Simulation summary

formula; space group; theory; reflectance dip wavelength [nm]; reflectance R(λ_dip) [%]
CaAuIn; Pnma, orthorhombic; r²SCAN; 660; 49